DFT results

According to PBEsol, a neutral Al antisite on the Zr site (site 5 of 5) in AgAl3Zr12 [No. 123] (relative to the pure elements, supercell of 32 atoms) has a formation energy of -0.01 eV. According to MACE-MPA-0 (machine-learned potential), a neutral Bi monovacancy in BiMnNa [No. 129] (relative to the pure elements, supercell of 24 atoms) (remark: doubtful) has a formation energy of 2.10 eV. At the PBEsol level, a neutral vanadium monovacancy (site 3 of 4) in Ta3V8Zr [No. 156] (relative to the pure elements, supercell of 36 atoms) shows a formation energy of 2.52 eV. According to PBEsol, a neutral Ta antisite on the Mo site (site 1 of 3) in C4Mo3Ta3 [No. 99] (relative to the pure elements, supercell of 40 atoms) has a formation energy of -0.54 eV. At the AM05 level, a neutral Ge antisite on the W site (next to 3 Ge and 7 Si) in GeSi5W3 [No. 42] (relative to the pure elements, supercell of 27 atoms) (remark: doubtful: it includes the strain energy of another functional's geometry) shows a formation energy of 4.53 eV. At the PBEsol level, a neutral Y antisite on the In site (site 3 of 3) in AuIn8Y2 [No. 65] (relative to the pure elements, supercell of 33 atoms) shows a formation energy of -0.49 eV. According to r²SCAN, neutral interstitial Pt in BPt2 [No. 70] (24-site supercell, μ_B at the B-rich limit) has a formation energy of 3.25 eV. According to r²SCAN, a neutral Cu monovacancy in CoCuNiS4 [No. 74] (relative to the pure elements, supercell of 28 atoms) has a formation energy of 1.33 eV. According to r²SCAN, a neutral Cd monovacancy (site 2 of 7) in Cd7HgS4Se4 [No. 1] (relative to the pure elements, supercell of 32 atoms) has a formation energy of 4.24 eV. According to HSE06, a neutral S monovacancy (next to 4 Pb and 2 Sn) in CdPbS4Sn2 [No. 6] (relative to the pure elements, supercell of 32 atoms) (remark: doubtful: it includes the strain energy of another functional's geometry) has a formation energy of 1.96 eV. At the SOGGA level, a neutral C monovacancy (site 2 of 3) in C3N4Zr7 [No. 8] (relative to the pure elements, supercell of 42 atoms) (remark: doubtful: it includes the strain energy of another functional's geometry) shows a formation energy of 1.52 eV. According to LDA, a neutral In monovacancy (site 3 of 3) in Al3GaIn4P8 [No. 8] (relative to the pure elements, supercell of 32 atoms) (remark: doubtful: it includes the strain energy of another functional's geometry) has a formation energy of 3.53 eV.